DFT results

## Ba2Ag4O3 [Cmcm], no spin
r2SCAN results
ΔH_f: -1.34 eV per atom